r2SCAN+rVV10 run on C13H10F3NO2 (P-1) finished: conduction-band effective mass at 7° from the a axis = 7.5 mₑ, conduction-band effective mass at 7° to the b direction = 12 mₑ